Computed values

Formula & Space group & System & Method & Remark & Result \\
\hline
HfTa$_5$W$_6$ & Immm & (0 0 1) surface, 6.8-Å-thick slab & DFT-r2SCAN & - & average nearest-neighbor distance 2.769 angstrom; slab thickness d between the centres of the outermost atoms 4.534 angstrom; minimum nearest-neighbour distance 2.761 angstrom \\
Pu$_2$Pd$_2$In & P4/mbm & (1 0 0) surface, 7.4-Å-thick slab & DFT-PBEsol & not the ground state & average nearest-neighbor distance 2.813 angstrom; slab thickness d between the centres of the outermost atoms 6.054 angstrom; minimum nearest-neighbour distance 2.770 angstrom \\
IrCo$_4$Ni$_2$ & R3m & (11$\bar{2}$0) surface, 6.3-Å-thick slab & DFT-r2SCAN & - & average nearest-neighbor distance 2.370 angstrom; slab thickness d between the centres of the outermost atoms 5.170 angstrom; minimum nearest-neighbour distance 2.308 angstrom \\
In$_5$P$_3$Sb$_2$ & C2 & (1 0 0) surface, 4.8-Å-thick slab & DFT-r2SCAN & - & average nearest-neighbor distance 2.593 angstrom; slab thickness d between the centres of the outermost atoms 4.056 angstrom; minimum nearest-neighbour distance 2.546 angstrom \\
Mn$_2$FeB$_2$ & P4/mbm & (1 0 1) surface, 7.7-Å-thick slab & DFT-PBEsol & - & average nearest-neighbor distance 1.978 angstrom; slab thickness d between the centres of the outermost atoms 7.100 angstrom; minimum nearest-neighbour distance 1.779 angstrom \\
NiTeO$_4$ & Imma & (1 1 0) surface, 4.3-Å-thick slab & DFT-HSE06 & not the ground state & average nearest-neighbor distance 1.882 angstrom; slab thickness d between the centres of the outermost atoms 3.062 angstrom; minimum nearest-neighbour distance 1.830 angstrom \\
CaGe$_2$ & - & thin film exposing the (11$\bar{2}$0) face, thickness ≈ 10 Å, Sr substituted for the outermost Ca & DFT-PBEsol & - & average nearest-neighbor distance 2.663 angstrom; thickness between the outermost atoms 8.527 angstrom; first-neighbor distance from a substitutional site to the film's host atoms 3.052 angstrom \\
ZnTiN2 & Pna21 & (010) surface, 9.7 Å film & DFT-HSE06 & - & average nearest-neighbor distance 1.902 angstrom; slab thickness d between the centres of the outermost atoms 8.187 angstrom; minimum nearest-neighbour distance 1.763 angstrom \\